First-principles data

1. BaAg2SnTe2SSe [P1]: GGA-PBEsol (remark: doubtful: the cell and its end members may not have kept one structure) mixing enthalpy with respect to P1 BaAg2SnS3Se and P1 BaAg2SnTe3Se 14.21 meV per atom
2. BaAg2SnTeS2Se [P1]: PBEsol+D3 (remark: doubtful: it includes the strain energy of another functional's geometry) mixing enthalpy with respect to P1 BaAg2SnS3Se and P1 BaAg2SnTe3Se 19.34 meV per atom